Computed values

LAK on r²SCAN geometries gives P-4m2 Si₃Ge with 1.56% of the Ge atoms replaced by P (1.9×10²⁰ cm⁻³) (periodically doped ordered alloy, neutral impurities, r2SCAN cell parameters from before doping, excluding SOC) (remark: not checked against measurements; the sampled k-points may miss some valleys) a Fermi energy E_F above the conduction-band minimum (CBM) of 0.202 eV. TASK on r²SCAN geometries predicts that hexagonal SiC (4H, P6₃mc) containing 3.8×10²⁰ P atoms/cm³ in place of 0.781% of the Si atoms (uncharged dopants in a regular array, each on a quasi-cubic site next to 4 carbon atoms, r2SCAN lattice as before doping, 3m symmetry at the dopant, SOC ignored) (remark: not checked against measurements; another form is close in energy, and other methods may prefer it) has a Fermi level position above the conduction band edge of the undoped host in the rigid-band approximation (RBA) at the same electron count of 0.245 eV and a density of states at the Fermi energy for a rigid-band model of the pristine host with equal electron density of 3e+21 per eV per cm³. LAK on r²SCAN geometries predicts that P63mc 4H-SiC with 2.08% N occupancy of the C sublattice (1.0×10²¹ cm⁻³) (uncharged dopants in a regular array, each on a quasi-cubic site next to 4 silicon atoms, r2SCAN lattice as before doping, 3m symmetry at the dopant, SOC ignored) (remark: not checked against measurements; another form is close in energy, and other methods may prefer it) has a Fermi energy measured from the bottom of the conduction band in the dopant-free host with as many added electrons and a uniform neutralizing background of 0.326 eV. r2SCAN gives heavily doped InAs (F-43m) with 3.12% substitution of As by Se ([Se] = 5.6×10²⁰ cm⁻³) (non-SOC calculation, ordered array of charge-neutral dopants, undoped r2SCAN+rVV10 cell parameters) (remark: not checked against measurements; the sampled k-points may miss some valleys) a Fermi energy E_F above the conduction-band minimum (CBM) of 1.318 eV. LAK on r²SCAN geometries predicts that heavily tellurium-doped 3C-SiC (F-43m) with 1.56% silicon-site substitution (7.6×10²⁰ cm⁻³) (periodically doped with neutral impurities, r2SCAN cell parameters from before doping, excluding SOC) (remark: not checked against measurements) has a Fermi level position above the conduction band edge of the undoped host in the rigid-band approximation (RBA) at the same electron count of 0.627 eV and a density of states at the Fermi energy for a rigid-band model of the pristine host with equal electron density of 4e+21 per eV per cm³. LAK on r²SCAN geometries gives Te-doped GaAs (F-43m, 6.25% of As sites substituted, 1.4×10²¹ cm⁻³) (periodically doped with neutral impurities, r2SCAN cell parameters from before doping, excluding SOC) (remark: not checked against measurements; the sampled k-points may miss some valleys) a Fermi energy E_F above the conduction-band minimum (CBM) of 0.652 eV. LAK on r²SCAN geometries predicts that ZnO (P63mc) at a doping level of 1.2×10²¹ cm⁻³ (2.78% substitution of Zn by Ge) (periodically doped with neutral impurities, r2SCAN cell parameters from before doping, excluding SOC) (remark: not checked against measurements) has a Fermi energy measured from the bottom of the conduction band in the dopant-free host with as many added electrons and a uniform neutralizing background of 1.653 eV. TASK on r²SCAN geometries gives ZnO (P63mc) with Ge on 1.39% of the Zn sites (5.9×10²⁰ cm⁻³) (periodic array of neutral dopants, at the undoped r2SCAN lattice, no spin-orbit coupling) (remark: not checked against measurements) a Fermi energy E_F above the conduction-band minimum (CBM) of 1.160 eV. r2SCAN gives ZnO (P63mc) at a doping level of 1.2×10²¹ cm⁻³ (2.78% substitution of Zn by Sc) (periodically doped with neutral impurities, r2SCAN cell parameters from before doping, excluding SOC) (remark: not checked against measurements) a Fermi energy measured from the bottom of the conduction band in the dopant-free host with as many added electrons and a uniform neutralizing background of 1.222 eV. HSE06 on r²SCAN geometries gives rhombohedral InGaZnO₄ (R3m) with Si substituting for 11.1% of the Ga (1.4×10²¹ dopants per cm³) (layered Ga/Zn ordering, periodically repeated neutral impurities, r2SCAN lattice of the pure host crystal, spin-orbit coupling not included) (remark: not checked against measurements) a Fermi level position above the conduction band edge of the undoped host in the rigid-band approximation (RBA) at the same electron count of 1.329 eV and a density of states at the Fermi energy for a rigid-band model of the pristine host with equal electron density of 2e+21 per eV per cm³. HSE06 on r²SCAN geometries predicts that silicon (space group Fd-3m) substitutionally doped with bismuth to 9.2×10²⁰ atoms/cm³ (1.85 atomic percent) (periodically doped with neutral impurities, r2SCAN cell parameters from before doping, excluding SOC) (remark: not checked against measurements) has a Fermi energy measured from the bottom of the conduction band in the dopant-free host with as many added electrons and a uniform neutralizing background of 0.269 eV. LAK on r²SCAN geometries predicts that zinc-blende SiC (3C, F-43m) with 3.7% Bi substitution on the Si sublattice (1.8×10²¹ dopants/cm³) (periodically doped with neutral impurities, r2SCAN cell parameters from before doping, excluding SOC) (remark: not checked against measurements) has a Fermi energy measured from the bottom of the conduction band in the dopant-free host with as many added electrons and a uniform neutralizing background of 0.699 eV. r²SCAN on r²SCAN+rVV10 geometries predicts that MoSe₂ (2H polytype, P63/mmc) containing 5.0×10²⁰ Br atoms per cm³ on 1.56% of its Se lattice sites (non-SOC calculation, bulk layered phase, ordered array of charge-neutral dopants, undoped lattice constants from r2SCAN+rVV10) (remark: not checked against measurements) has a Fermi level position above the conduction band edge of the undoped host in the rigid-band approximation (RBA) at the same electron count of 0.110 eV and a density of states at the Fermi energy for a rigid-band model of the pristine host with equal electron density of 7.2e+21 per eV per cm³. LAK on r²SCAN geometries predicts that InGaZnO4 (R3m) with Sn on 25% of the Ga sites (3.1×10²¹ cm⁻³) (crystal with Ga and Zn in separate layers, periodic array of neutral dopants, at the undoped r2SCAN lattice, no spin-orbit coupling) (remark: not checked against measurements; the Fermi level is uncertain) has a Fermi energy E_F above the conduction-band minimum (CBM) of 1.832 eV. HSE06 on r²SCAN geometries gives heavily doped SiGe (F-43m) with 1.56% substitution of Si by P ([P] = 3.7×10²⁰ cm⁻³) (periodically doped ordered alloy, neutral impurities, r2SCAN cell parameters from before doping, excluding SOC) (remark: not checked against measurements) a Fermi level position above the conduction band edge of the undoped host in the rigid-band approximation (RBA) at the same electron count of 0.155 eV and a density of states at the Fermi energy for a rigid-band model of the pristine host with equal electron density of 3.6e+21 per eV per cm³. HSE06 on r²SCAN geometries predicts that Si (Fd-3m) with Bi on 3.12% of the Si sites (1.5×10²¹ cm⁻³) (periodic array of neutral dopants, at the undoped r2SCAN lattice, no spin-orbit coupling) (remark: not checked against measurements) has a Fermi energy measured from the bottom of the conduction band in the dopant-free host with as many added electrons and a uniform neutralizing background of 0.363 eV. TASK on r²SCAN geometries gives Si3Ge (P-4m2) with As on 2.08% of the Si sites (7.5×10²⁰ cm⁻³) (ordered alloy, periodic array of neutral dopants, site beside 2 Si and 2 Ge, at the undoped r2SCAN lattice, site symmetry mm2, no spin-orbit coupling) (remark: not checked against measurements; another form is close in energy, and other methods may prefer it) a Fermi level position above the conduction band edge of the undoped host in the rigid-band approximation (RBA) at the same electron count of 0.456 eV and a density of states at the Fermi energy for a rigid-band model of the pristine host with equal electron density of 4e+21 per eV per cm³. TASK on r²SCAN geometries predicts that F-substituted In₂O₃ (Ia-3, 2.08% of O atoms replaced, dopant density 9.5×10²⁰ cm⁻³) (periodically doped with neutral impurities, r2SCAN cell parameters from before doping, excluding SOC) (remark: not checked against measurements) has a Fermi energy E_F above the conduction-band minimum (CBM) of 1.108 eV. TASK on r²SCAN geometries predicts that heavily doped GaAs (F-43m) with 1.56% substitution of Ga by Ge ([Ge] = 3.4×10²⁰ cm⁻³) (periodically doped with neutral impurities, r2SCAN cell parameters from before doping, excluding SOC) (remark: not checked against measurements; the sampled k-points may miss some valleys) has a Fermi energy measured from the bottom of the conduction band in the dopant-free host with as many added electrons and a uniform neutralizing background of 0.538 eV. LAK on r²SCAN geometries gives heavily doped SiGe (F-43m) with 1.56% substitution of Si by Sb ([Sb] = 3.7×10²⁰ cm⁻³) (periodically doped ordered alloy, neutral impurities, r2SCAN cell parameters from before doping, excluding SOC) (remark: not checked against measurements) a Fermi energy measured from the bottom of the conduction band in the dopant-free host with as many added electrons and a uniform neutralizing background of 0.145 eV. r2SCAN predicts that In2O3 (Ia-3) with Ti on 6.25% of the In sites (1.9×10²¹ cm⁻³) (periodic array of neutral dopants, site beside 6 O, at the undoped r2SCAN lattice, site symmetry 2, no spin-orbit coupling) (remark: not checked against measurements; another form is close in energy, and other methods may prefer it) has a Fermi level position above the conduction band edge of the undoped host in the rigid-band approximation (RBA) at the same electron count of 1.691 eV and a density of states at the Fermi energy for a rigid-band model of the pristine host with equal electron density of 2.4e+21 per eV per cm³. LAK on r²SCAN geometries predicts that GaAs (F-43m) with Se on 3.7% of the As sites (8.1×10²⁰ cm⁻³) (periodic array of neutral dopants, at the undoped r2SCAN lattice, no spin-orbit coupling) (remark: not checked against measurements; the sampled k-points may miss some valleys) has a Fermi energy measured from the bottom of the conduction band in the dopant-free host with as many added electrons and a uniform neutralizing background of 0.617 eV. LAK on r²SCAN geometries gives zinc-blende SiC (3C, F-43m) with 3.7% Sb substitution on the Si sublattice (1.8×10²¹ dopants/cm³) (periodically doped with neutral impurities, r2SCAN cell parameters from before doping, excluding SOC) (remark: not checked against measurements) a Fermi energy measured from the bottom of the conduction band in the dopant-free host with as many added electrons and a uniform neutralizing background of 0.699 eV. r2SCAN predicts that β-Ga₂O₃ (space group C2/m) doped with 1.6×10²¹ cm⁻³ I (2.78% substitution on the O sublattice) (periodic array of neutral dopants, site beside 3 Ga (1 of them tetrahedral), at the undoped r2SCAN lattice, no spin-orbit coupling) (remark: not checked against measurements; forms that distort the whole host were lower) has a Fermi energy measured from the bottom of the conduction band in the dopant-free host with as many added electrons and a uniform neutralizing background of 1.364 eV. HSE06 on r²SCAN geometries gives F-substituted SnO₂ (P42/mnm, O-site dopant fraction x = 3.12%, N_F = 1.7×10²¹ cm⁻³) (periodically doped with neutral impurities, r2SCAN cell parameters from before doping, excluding SOC) (remark: not checked against measurements) a Fermi energy measured from the bottom of the conduction band in the dopant-free host with as many added electrons and a uniform neutralizing background of 1.672 eV. TASK on r²SCAN geometries predicts that heavily doped GaAs (F-43m) with 1.56% substitution of As by Se ([Se] = 3.4×10²⁰ cm⁻³) (periodically doped with neutral impurities, r2SCAN cell parameters from before doping, excluding SOC) (remark: not checked against measurements; the sampled k-points may miss some valleys) has a Fermi energy measured from the bottom of the conduction band in the dopant-free host with as many added electrons and a uniform neutralizing background of 0.538 eV. r2SCAN predicts that heavily doped GaAs (F-43m) with 1.56% substitution of As by Te ([Te] = 3.4×10²⁰ cm⁻³) (periodically doped with neutral impurities, r2SCAN cell parameters from before doping, excluding SOC) (remark: not checked against measurements; the sampled k-points may miss some valleys) has a Fermi energy measured from the bottom of the conduction band in the dopant-free host with as many added electrons and a uniform neutralizing background of 0.623 eV. LAK on r²SCAN geometries predicts that ZnO (P63mc) at a doping level of 2.6×10²¹ cm⁻³ (6.25% substitution of Zn by Nb) (periodically doped with neutral impurities, r2SCAN cell parameters from before doping, excluding SOC) (remark: not checked against measurements) has a Fermi level position above the conduction band edge of the undoped host in the rigid-band approximation (RBA) at the same electron count of 1.737 eV and a density of states at the Fermi energy for a rigid-band model of the pristine host with equal electron density of 3.3e+21 per eV per cm³. r2SCAN gives Sb-doped Si₃Ge (P-4m2, 3.12% of Ge sites substituted, 3.8×10²⁰ cm⁻³) (periodically doped ordered alloy, neutral impurities, r2SCAN cell parameters from before doping, excluding SOC) (remark: not checked against measurements; the sampled k-points may miss some valleys) a Fermi energy measured from the bottom of the conduction band in the dopant-free host with as many added electrons and a uniform neutralizing background of 0.298 eV. r2SCAN gives In2O3 (Ia-3) with Sn on 3.12% of the In sites (9.5×10²⁰ cm⁻³) (periodic array of neutral dopants, site beside 6 O, at the undoped r2SCAN lattice, site symmetry -3, no spin-orbit coupling) (remark: not checked against measurements; another form is close in energy, and other methods may prefer it) a Fermi energy E_F above the conduction-band minimum (CBM) of 1.202 eV. LAK on r²SCAN geometries gives Zr-doped In₂O₃ (Ia-3, 6.25% of In sites substituted, 1.9×10²¹ cm⁻³) (neutral impurity under periodic boundary conditions, site surrounded by 6 O, site-symmetry group 2, cell held at the undoped r2SCAN lattice, without spin-orbit coupling) (remark: not checked against measurements; another form is close in energy, and other methods may prefer it) a Fermi energy measured from the bottom of the conduction band in the dopant-free host with as many added electrons and a uniform neutralizing background of 1.660 eV. LAK on r²SCAN geometries gives heavily doped SiGe (F-43m) with 3.7% substitution of Ge by Sb ([Sb] = 8.7×10²⁰ cm⁻³) (periodically doped ordered alloy, neutral impurities, r2SCAN cell parameters from before doping, excluding SOC) (remark: not checked against measurements) a Fermi level position above the conduction band edge of the undoped host in the rigid-band approximation (RBA) at the same electron count of 0.252 eV and a density of states at the Fermi energy for a rigid-band model of the pristine host with equal electron density of 5.5e+21 per eV per cm³.